Calculated properties

Task: estimate the PET-OMat-S (machine-learned potential) result for CuRh (P-6m2, no. 187).
Answer: C44 49.42 GPa

Q: What does LAK give for Al2Ga (I4/mmm, no. 139)?
A: The mean density of states in a window of roughly ±0.2 eV centred on E_F is 0.362 states/eV per atom.

Q: What does MACE-MPA-0 (machine-learned potential) give for Ni2Pd3RhFe2 (Pmmm, no. 47)?
A: The formation enthalpy is -0.05 eV/atom.

Q: What does PBEsol give for SnTa2S6 (C2/m, no. 12) (remark: doubtful: it includes the strain energy of another functional's geometry)?
A: The formation enthalpy is -0.82 eV/atom.

Task: estimate the PBE result for NbTaLi2O6 (C2, no. 5).
Answer: electron band mass 1.45 m0

Q: What does LDA give for As4S3Te3 (Immm) (at 2 GPa)?
A: The mean density of states in a window of roughly ±0.2 eV centred on E_F is 0.485 states/eV per atom.

Task: estimate the PBE result for Co12MoNb3 (P4/mmm, no. 123) (+1% biaxial strain parallel to (001)).
Answer: theoretical energy band gap 0.00 eV

Q: What does r2SCAN give for GaInSc2Y4N8 (Cm, no. 8) (-2.4% biaxial strain parallel to (001))?
A: The electron band mass is 0.32 m0.

Task: estimate the EAM (force field) result for Ti2TaNi2Al11 (P4mm) (+3% biaxial strain in the (100) plane).
Answer: volume per atom 16.3 Å³/atom

Task: estimate the SevenNet-l3i5 (machine-learned potential) result for B20 NiSi (P2_13, no. 198).
Answer: lowest zone-center optical phonon frequency (negative if imaginary) 119.1 1/cm

Task: estimate the PBE result for cubic SnK2Br6.
Answer: Poisson's ratio from the Hill-averaged bulk and shear moduli 0.293, longitudinal acoustic velocity (polycrystalline average) 2.288 km/s, v_t (polycrystal) 1.238 km/s and Debye temperature from elastic constants 124.9 K

Q: What does PBE give for MnP-type IrSi (Pnma, no. 62)?
A: The mean density of states in a window of roughly ±0.4 eV centred on E_F is 0.378 states/eV per atom.

Q: What does PBE give for SnGeHf2O8 (Cmm2, no. 35) (external pressure of 4 GPa)?
A: The directionally averaged hole effective mass (harmonic mean) is 1.875 m0.

Task: estimate the MACE-MPA-0 (machine-learned potential) result for NbP (P63/mmc).
Answer: lowest zone-center optical phonon frequency (negative if imaginary) 99.10 1/cm

Task: estimate the PET-OMAD-S (machine-learned potential) result for NiIrGeSi (Pmc2_1, no. 26) (-1.5% strain applied along the [010] axis).
Answer: volume per atom 13.6 Å³/atom

Task: estimate the r2SCAN result for ScCu2InO4 (C2/m) (+1.5% uniaxial strain along [001]).
Answer: first-shell In bond distance (max.) 2.214 angstrom and average transverse strain -0.360 %